{"compound": "CaLaPt8Ga2", "space_group": "P6/mmm, #191", "method": "r²SCAN", "N(EF) [per eV per atom]": 0.42}